Computed values

formula, space group, theory, density of states N(E) averaged over approximately EF ± 0.4 eV [states/eV per atom]
ZnAl23W4Nb4, I4/mmm, DFT-PBEsol, 0.351